Crystal & Symmetry & System & Functional & Remark & Result \\
\hline
La2NiGaO6 & C2/m & - & GGA-PBEsol & - & lattice constant a 9.407 Å; unit cell dimension b 5.378 Å; unit cell dimension c 5.475 Å \\
Zr$_{3}$CoNi$_{2}$Al$_{3}$ & P$\bar{6}$2m, No. 189 & - & MS-B86bl & doubtful: it includes the strain energy of another functional's geometry & formation enthalpy -0.62 eV per atom \\
ZrGe5N8 & I-4 & neutral Ge vacancy (site 1 of 2), 28-atom cell, from the pure elements & PET-OMat-S (machine-learned potential) & - & formation energy E$_{f}$ 7.34 eV \\
Sc$_{8}$GeAs$_{5}$ & I$\bar{4}$, No. 82 & substitutional Y impurity at the Sc site (site 2 of 2), 1/16 substitution & GGA-PBEsol & - & substitution energy 0.09 eV \\
ordered Hf$_{0.5}$Ti$_{0.5}$Ni & - & film with its surfaces parallel to the (11$\bar{2}$0) planes, thickness ≈ 8 Å, indices referred to the ordered cell, Pd substituted for the outermost Ni & r²SCAN & - & E$_{vac}$ − E$_{F}$ 4.17 eV \\
YCrO$_{4}$F & C2/m, No. 12 & substitutional N impurity at the O site (site 1 of 3), 1/16 substitution & GAM & - & calculated energy gap between occupied and unoccupied states 0.759 eV \\
Sc$_{6}$TeO$_{12}$ & R$\bar{3}$, No. 148 & (11$\bar{2}$0) surface, film 9.2 angstroms in thickness & r²SCAN & - & valence band maximum below the vacuum level 5.46 eV \\
GdNbO$_{4}$ & C2/c, No. 15 & - & GGA-PBEsol & - & volume per atom 12.4 A^3/atom \\
ordered W$_{0.5}$Mo$_{0.5}$SeTe & Pmm2, No. 25 & neutral Mo vacancy defect (next to 4 Se and 2 Te), 24-atom cell, chemical potentials of the pure elements & SevenNet-0 (machine-learned potential) & doubtful: it includes the strain energy of another functional's geometry & formation energy E$_{f}$ 2.60 eV \\
Sc$_{3}$In$_{3}$AlN$_{7}$ & R3m, No. 160 & substitutional Hf impurity at the Sc site (site 1 of 3), 1/9 substitution & HSE & doubtful: it includes the strain energy of another functional's geometry & substitution energy 0.53 eV \\
YPd3Se4 & Pm-3n & neutral O interstitial, 32-atom cell, from the pure elements & r²SCAN & - & formation energy E$_{f}$ 1.93 eV \\
ordered YTe$_{0.5}$Se$_{0.5}$ & P4mm, No. 99 & (110) surface, film 14.5 angstroms in thickness & r²SCAN & - & calculated band gap 0.00 eV \\